First-principles data

- Ce2Co3Al (space group R-3m), element: H: r2SCAN meta-GGA average binding energy per H atom in the voids 0.49 eV, volumetric strain ΔV/V_0 due to filling with H 33.0 %, hydrogen atoms accommodated per host formula unit 6, energy of the H-filled structure relative to competing phases 194 meV/atom